Calculated properties

formula & symmetry & case & theory & remark & result & experimental value \\
\hline
TiMo2Si6(001) surface & C222, No. 21 & 6.5 Å thin film & PET-OMat-S (machine-learned potential) & - & surface energy 1.9 J/m^2 & - \\
Hf2ZrGeO8 & P2/m, No. 10 & - & DFT (r2SCAN) & - & calculated maximum bandgap in the neighbourhood of the Fermi energy 3.220 eV; calculated occupied-unoccupied gap 3.220 eV & - \\
Ti2TaVSi4 & Pmm2, No. 25 & Pb-for-vanadium substitution, substitution level 1/4 & vdW-DF-cx & - & density of electronic states g(E) within roughly 0.4 eV on either side of the Fermi level 0.612 states/eV per atom & - \\
Ga4Se3S3 & P1, No. 1 & - & RPBE & doubtful: it includes the strain energy of another functional's geometry & ΔH_f -0.6 eV/atom & - \\
BeGeAs2 & P3m1 & (11-20) surface, 9.5 Å film & DFT (PBE) & - & ionization potential (IP) 5.1 eV & - \\
Sc2GaN3(10-10) surface & P-3m1, No. 164 & 10.8 Å thin film & DFT (PBE) & doubtful: it includes the strain energy of another functional's geometry & surface energy 2.8 J/m^2 & - \\
InGaSe2 & P-3m1 & - & HSE06@PBE & - & calculated band gap 1.0 eV & - \\
ilmenite-type LiNbO3(10-11) surface & R-3, No. 148 & 4.3 Å thin film & DFT (PBE) & - & surface energy 0.7 J/m^2 & - \\
GeBi2Se2Te2 & R3m & sheet, 1 layer & rev-vdW-DF2 & - & electron affinity χ 5.2 eV & - \\
SiO2 & C2 & neutral Cu interstitial, 36-atom cell & RPBE & - & cell spin magnetic moment 1 Bohr magnetons; largest single-site spin moment (m_max) 0.611 Bohr magnetons & - \\
CrAu4 & I4/m, No. 87 & - & PET-OMat-S (machine-learned potential) & - & ΔH_f 0.0 eV/atom & - \\
VNbO4(100) surface & I-4m2, No. 119 & 5.8 Å thin film & DFT (PBE) & - & vacuum work function 3.9 eV & - \\
Ru2Ir(100) surface & Immm, No. 71 & 8.1 Å thin film & DFT (PBE) & - & vacuum work function 4.5 eV & - \\
Bi4SeS5 & Pm & sheet, 2 layers & revPBE+D3 & doubtful & electron affinity χ 5.0 eV & - \\
Si7Ge & P-43m, No. 215 & - & DFT (r2SCAN) & - & lattice constant a 5.465 angstrom & - \\
rhombohedral Bi2Se3 & - & - & PBE+D3(BJ) & - & lattice constant a 4.142 angstrom; c-axis length 28.38 angstrom & a = 4.14, c = 28.7 Å (tetradymite, 298 K) \\